Calculated properties

* baddeleyite-type hafnium oxide, yttrium atom occupying a hafnium lattice site, in the q = -1 charge state: r2SCAN (remark: such values missed their lab check) initial-state O 1s binding-energy shift from the perfect crystal (one atom 4.6 Å from the defect's centre) -0.33 eV
* Hf2Pd (I4/mmm), r2SCAN structure: r2SCAN + SOC + Boltzmann transport with a constant mean free path (remark: not checked against measurements) transverse orbital magnetoresistance Δρ/ρ (averaged over three axes, with field times mean free path at 100 T nm) 0.50 %, transverse orbital magnetoresistance Δρ/ρ (averaged over three axes, with field times mean free path at 1000 T nm) 20 %, longitudinal orbital magnetoresistance Δρ/ρ (averaged over three axes, with field times mean free path at 100 T nm) 0.24 %, longitudinal orbital magnetoresistance Δρ/ρ (averaged over three axes, with field times mean free path at 1000 T nm) 11 %
* the gas-phase dissociation Pt(CO)2 → Pt(CO) + CO: ωB97M-V//ωB97X-D3(BJ) (remark: not checked against measurements) bond dissociation energy at 0 K 1.97 eV
* gaseous tetramethoxotin (Sn(OMe)4), Sn atom (bonded to 4 O), free gas-phase molecule: PBEsol ΔSCF on r2SCAN+rVV10 geometries (remark: its calibration, in a metal, may not carry over) core-level Sn 3d5/2 binding energy (from the vacuum level, calibrated to one measured line) 492.65 eV
* splitting of surface-bound SiHCl3 into adsorbed SiCl3 and one hydrogen adatom on the silicon-terminated (111) face of C54-structure TiSi2 precovered with 8.8 extra silicon atoms per square nanometer, in-plane cell area 1.36 nm²: harmonic transition-state theory on optB88-vdW//rev-vdW-DF2 (remark: the same calculation in rev-vdW-DF2 missed its lab check on clean surfaces' barriers) log10 of the forward rate constant in s⁻¹ (200 °C) 2.6, log10 of the forward rate constant in s⁻¹ (300 °C) 4.2, log10 of the forward rate constant in s⁻¹ (400 °C) 5.4, log10 of the backward rate constant in s⁻¹ (300 °C, per site at unit coverages) 0.0, log10 of the reaction probability per collision from the gas (300 °C) -7.8
* gaseous TiCl3(OH), name: trichloro(hydroxo)titanium: ωB97M-V//ωB97X-D3(BJ) Cl 3p share of the orbital emptied by vertical ionization 100 %, root-mean-square radius of the orbital emptied by vertical ionization 2.3 Å
* fluorinated m-HfO2(-111) with 18.3 F/nm², reaction Hf(OCH3)3* + F* + CH3OH(g) → Hf(OCH3)4* + HF(g) at a top Hf atom (originally bonded to already come out onto the surface, 6.3 Å from its site, and has 6 F), rebuilt surface, 1.31 nm² simulation cell: RPBE//r2SCAN+rVV10 (remark: not checked against measurements; includes a rearrangement of the surface; the surface has many rebuilt forms, and lower ones may exist; the surface is metastable, as it has a lower form) reaction energy of the ligand's uptake 0.76 eV
* Hf0.5Zr0.5O2:Sn (Pca2₁, Sn on 12.5% of cation sites), stress-free, Hf14Zr14Sn4O64 SQS supercell, one configuration: PBEsol (remark: not checked against measurements) calculated band gap (counting any defect levels) 3.62 eV
* ruthenium aluminide (Pm-3m), (3 3 -1) facet, unreconstructed stepped surface with (110) terraces, edge termination favoured by PBEsol at midpoint chemical potentials, minimum coordination number 7 (on Al), Al-enriched by 0.5 atoms per period vs. bulk and terraces: r2SCAN+rVV10 on rescaled PBEsol geometries (remark: not checked against measurements) surface energy (chemical potentials midway between the pure elements' limits) 2.73 J/m²
* the gas-phase reaction Zn(acac)2(OMe2) → Zn(acac)2 + Me2O, acac: acetylacetonato: CCSD(T)//PBE0-D3(BJ) (remark: not checked against measurements; a ligand is only loosely held) bond dissociation enthalpy at 298 K 29.8 kJ/mol
* amorphous SiO2 surface at a coverage of 4.1 OH per nm², C atom (in CO2; bonded to 2 O, and to O of the surface) of reacted CO2 (inserted into a surface Si-O bond), surface coverage 0.69 nm⁻²: HSE06 ΔSCF on r2SCAN+rVV10 geometries (remark: not checked against measurements; one small patch, and a learned potential made the glass; the surface is metastable, as it has a lower form; other products may be lower; less sure, as electrons probably drifted into a level that the hole pulls down) core-level C 1s binding-energy shift (relative to C bonded to 2 O in gaseous CO2) -0.90 eV
* reaction Mo(N(CH3)2)2* → Mo(CH3NCH2)(N(CH3)2)* + H* on Mo(110): rev-vdW-DF2 C-H distance in the transition state (breaking bond) 1.37 Å, magnitude of the transition state's imaginary frequency (rigid slab) 934 cm-1, net Bader charge on the adsorbate in the transition state -0.85 e, zero-point correction to the forward barrier -0.19 eV
* the gas-phase reaction MoOF4 + Si(NH2)(OSiH3)3 → Mo(OSi(OSiH3)3)(NH2)F4, second reactant: a molecular model of an amino group on oxide; surface modeled: silicon oxynitride: ωB97X-D3(BJ) Hirshfeld charge on the Mo in the first reactant 1.13 e, Si-N distance (reacting bond in the second reactant) 1.70 Å, Si-N Mayer bond order (reacting bond in the second reactant) 1.31, Hirshfeld charge on the Si at the reaction site in the second reactant 0.58 e
* wurtzite-structure GaN with 16.7% of its cation sites occupied by La, (0001)-oriented film at -1% biaxial strain, single Ga40La8N48 special quasirandom structure: LDA (remark: the same calculation in r2SCAN+rVV10 missed its lab check) optical permittivity perpendicular to c 6.60, optical permittivity along c 6.76
* a-Al2O3 with a surface OH coverage of 7.2 per nm², reaction O-H* + SiMe2Cl2 → O-SiMe2Cl* + HCl (SiMe2Cl2 = dichlorodimethylsilane), 1.11 nm² surface unit cell, gas-phase pressure of 10 Pa: transition-state theory on optB88-vdW//r2SCAN+rVV10 (remark: r2SCAN+rVV10 missed its lab check on sticking probabilities; one patch of a glass that a learned potential made; the adsorbed product is no minimum; the slab has a lower form) log10 of the net rate per site in s⁻¹, ignoring competing reactions (150 °C) 4.4, log10 of the net rate per site in s⁻¹, ignoring competing reactions (250 °C) 4.3, log10 of the net rate per site in s⁻¹, ignoring competing reactions (350 °C) 4.3, log10 of the net rate per site in s⁻¹, ignoring competing reactions (450 °C) 4.2
* adsorbed CH3N on ε-TaN(10-11) (N termination): optB88-vdW//rev-vdW-DF2 (remark: the same calculation in rev-vdW-DF2 missed its lab check) formation energy (against CH4(g), NH3(g) and H2(g)) -0.90 eV
* InF3(01-12), reaction In(acac)2* + F* + Sn(acac)2(g) → In(acac)3* + SnF(acac)(g) at a top In atom (originally bonded to 6 F), 1.17 nm² cell: HSE06-D3(BJ)//r2SCAN+rVV10 (remark: not checked against measurements; a state may be metastable; crowded by its periodic images) reaction energy of the ligand's uptake 0.91 eV
* an O vacancy with added 2 F near the interface of amorphous HfO2 on amorphous InGaZn4O7, 1.8 Å into the amorphous InGaZn4O7 from interface 1: r2SCAN (remark: one site in one model; a lower structure may be missing; not checked against measurements) passivation reaction energy (negative if exothermic) exchanging atoms with F2 molecules (Fermi level at mid-gap of amorphous InGaZn4O7) -4.92 eV, passivation reaction energy (negative if exothermic) from 2 HF, releasing H2 (Fermi level at mid-gap of amorphous InGaZn4O7) 0.71 eV
* V_Ge near the fully strained Si0.75Ge0.25/Si(001) heterointerface, 7.6 Å from interface 1 on the Si0.75Ge0.25 side, at a site with 2 Ge and 2 Si nearest neighbours: HISS (remark: one site in one model; the same calculation in HSE06 missed its lab check) transition level above valence band of Si0.75Ge0.25 (+1/0) 0.11 eV, transition level above valence band of Si0.75Ge0.25 (0/-1) 0.61 eV
* cubic Y2O3 (Ia-3), H migration by the interstitial mechanism, path: the lowest for long-range travel, charge +1: r2SCAN (remark: not checked against measurements) lowest principal value of the saddle's elastic dipole less the ground state's orientation average (positive if it expands the crystal) -4.0 eV, middle principal value of the saddle's elastic dipole less the ground state's orientation average (positive if it expands the crystal) -0.5 eV, highest principal value of the saddle's elastic dipole less the ground state's orientation average (positive if it expands the crystal) 6.5 eV
* zinc-blende ZnSe (F-43m), P on Se's site: HSE06 distance from the P atom to its nearest neighbour, Zn (charge 0) 2.32 Å, displacement of the P atom from the lattice site (charge 0) 0.06 Å
* YAl3N4 (Cm), zinc atom occupying an yttrium lattice site, chemically ordered alloy: G0W0@r2SCAN + r2SCAN relaxation energies (remark: the host's gap may be too narrow; not converged with the cell's size; not checked against measurements) transition level above valence band (+1/0) 0.96 eV, transition level above valence band (0/-1) 1.23 eV
* gas-phase dissociative ionization e⁻ + WF6(NHMe2) → WF5(NHMe2) + F⁺ + 2 e⁻: PBE0-D3(BJ)//ωB97X-D3(BJ) (remark: not checked against measurements) thermochemical threshold energy at 0 K 21.28 eV
* *MoO(NH2)Cl2 → *MoOCl2 + *NH2 on β-Mo2N(001) (Mo/N-terminated): rev-vdW-DF2 (remark: this method puts whole depositions too far uphill) reaction energy (each species adsorbed separately) 0.83 eV